Within LDA on r2SCAN+rVV10 geometries, a self-standing TiO$_2$(210) film of 4 cationic layers derived from the bulk brookite structure (indexing cell 9.2 Å × 5.4 Å × 5.1 Å, HF uptake of 4 per 73 Å² per side) (remark: not checked against measurements) is found to have a surface energy γ (mean of both faces, relative to the crystal and free HF at 0 K) of -0.5 J/m^2 and a [E(slab + n HF) − E(bare slab) − n E(HF)]/n of -1.697 eV.

Within r2SCAN+rVV10, a slab model of the tetragonal HfO$_2$ (100) surface (P42/nmc, free-standing, 8 cation layers) (indexed in a 3.6 × 3.6 × 5.2 Å basis, double-sided replacement of oxygen with NH, 1 per side per 37 Å² cell) (remark: not checked against measurements; it may have no barrier to the lower form; only metastable) is found to have a surface energy γ (mean of both faces, relative to the crystal and free NH3 and H2O at 0 K) of 2.4 J/m^2 and a relative energy (vs. this slab's lowest-energy structure found) of 59 meV per cation.